Computed values

Task: estimate the LDA result for SnSi2O6 [C2] (at 4 GPa).
Answer: lattice constant a 8.541 Å, lattice constant b 4.607 Å, lattice constant c 5.520 Å, density 4.143 g/cm³, mean distance to the nearest neighbour 1.650 Å and shortest distance from O to its first shell of neighbours 1.607 Å

Task: estimate the GGA-PBE result for Sr2PbMgNb2O9 [P-3m1].
Answer: lattice constant a 5.723 Å, lattice constant c 7.008 Å, density 6.153 g/cm³, mean distance to the nearest neighbour 2.148 Å, shortest distance from Mg to its first shell of neighbours 2.068 Å and longest distance from Mg to its first shell of neighbours 2.068 Å

Q: What does GGA-PBEsol give for wurtzite ZnO [P63mc] (-3% biaxial strain in the (0001) plane)?
A: The lattice constant a is 3.135 Å, the lattice constant c is 5.371 Å, the density is 5.914 g/cm³, the mean distance to the nearest neighbour is 1.952 Å, the shortest distance from O to its first shell of neighbours is 1.952 Å and the longest distance from O to its first shell of neighbours is 1.953 Å.
As measured, unstrained ZnO (P63mc) has a density of 5.61 g/cm³ (bulk). As measured, unstrained ZnO (wurtzite, P63mc) has a = 3.25, c = 5.213 Å (298 K).

Q: What does GGA-PBEsol give for In2AlSbAs2 [P3m1] (biaxial ε∥ = +0.8%, (0001) plane)?
A: The lattice constant a is 4.345 Å, the lattice constant c is 10.54 Å, the density is 5.090 g/cm³, the mean distance to the nearest neighbour is 2.590 Å, the shortest distance from As to its first shell of neighbours is 2.456 Å and the longest distance from As to its first shell of neighbours is 2.652 Å.

Task: estimate the GGA-PBE result for Rb3NiSb4 [Cmcm].
Answer: lattice constant a 7.232 Å, lattice constant b 20.73 Å and lattice constant c 8.703 Å

Q: What does GGA-PBE give for MnPtSe2 [P-3m1]?
A: The lattice constant a is 3.930 Å, the lattice constant c is 5.606 Å, the density is 9.036 g/cm³ and the mean distance to the nearest neighbour is 2.659 Å.

Task: estimate the PBE+D3(BJ) result for MoReS2Se2 [Pm] (-2.4% biaxial strain in the (001) plane).
Answer: lattice constant a 5.484 Å, lattice constant b 3.071 Å, lattice constant c 12.71 Å, density 7.824 g/cm³, mean distance to the nearest neighbour 2.423 Å and shortest distance from Se to its first shell of neighbours 2.509 Å

Task: estimate the GGA-PBE result for RuNb4 [I4/mmm] (under 3 GPa).
Answer: lattice constant a 2.826 Å, lattice constant c 21.63 Å, density 9.085 g/cm³, mean distance to the nearest neighbour 2.771 Å and mean distance from the Nb site to its 12 nearest neighbours 2.945 Å

Task: estimate the GGA-PBEsol result for Ti3Mo3C4Si2 [P3m1].
Answer: lattice constant a 3.040 Å, lattice constant c 17.52 Å, density 6.347 g/cm³, mean distance to the nearest neighbour 2.188 Å, shortest distance from Ti to its first shell of neighbours 2.079 Å and longest distance from Ti to its first shell of neighbours 2.172 Å

Task: estimate the GGA-PBE result for Mo7CrN8 [Cm] (biaxial ε∥ = -1.5%, (001) plane).
Answer: lattice constant a 9.768 Å, lattice constant b 5.630 Å, lattice constant c 5.651 Å, density 8.930 g/cm³, mean distance to the nearest neighbour 2.112 Å and shortest distance from Cr to its first shell of neighbours 2.054 Å

Q: What does GGA-PBEsol give for AuBiSe2 [P3m1] (at 8 GPa)?
A: The lattice constant a is 3.670 Å, the density is 10.81 g/cm³, the mean distance to the nearest neighbour is 2.742 Å, the shortest distance from Bi to its first shell of neighbours is 2.877 Å, the longest distance from Bi to its first shell of neighbours is 2.887 Å and the change in volume is -24.43 %.

Q: What does PBE+D3(BJ) give for VCl2Br2 [Cm] (under 3 GPa)?
A: The lattice constant a is 11.01 Å, the lattice constant b is 7.002 Å, the lattice constant c is 7.913 Å, the density is 4.161 g/cm³, the mean distance to the nearest neighbour is 2.323 Å and the mean distance from the V site to its 7 nearest neighbours is 2.541 Å.

Q: What does GGA-PBE give for C2Si [P3m1] (-1.2% biaxial strain in the (0001) plane)?
A: The lattice constant a is 2.906 Å, the lattice constant c is 7.230 Å, the density is 3.272 g/cm³, the mean distance to the nearest neighbour is 1.715 Å, the shortest distance from Si to its first shell of neighbours is 1.813 Å and the longest distance from Si to its first shell of neighbours is 1.893 Å.

Task: estimate the GGA-PBE result for HfCo4Al8 [I4/mmm].
Answer: lattice constant a 8.414 Å and lattice constant c 5.062 Å

Task: estimate the r²SCAN result for ordered Ta0.5Nb0.5N [C2/m] (-0.8% uniaxial strain parallel to [100]).
Answer: lattice constant a 10.26 Å, lattice constant b 3.115 Å, lattice constant c 5.467 Å, density 11.61 g/cm³, mean distance to the nearest neighbour 2.138 Å and shortest distance from N to its first shell of neighbours 2.061 Å

Task: estimate the r²SCAN result for KScHf2O6 [Amm2] (at 5 GPa).
Answer: lattice constant a 8.079 Å, lattice constant b 5.608 Å, lattice constant c 5.831 Å, density 6.750 g/cm³, mean distance to the nearest neighbour 2.074 Å and shortest distance from Sc to its first shell of neighbours 1.976 Å